DFT results

Calculations on tetragonal CsRbMg2Bi2 (P4mm, No. 99) with MACE-MPA-0 (machine-learned potential) yield a bulk modulus of 17 GPa. Calculations on orthorhombic SrCu2Si2 (Fmmm, No. 69) with PBEsol yield an elastic Debye temperature of 435.1 K. With PET-OMat-S (machine-learned potential), we obtain for orthorhombic Co3Ga2Ge2 (Immm, No. 71) a bulk modulus of 134 GPa. With SCAN, we obtain for tetragonal LaYSbN2 (I4mm, No. 107) a density of states within about 0.2 eV of the Fermi level of 0.720 states/eV per atom.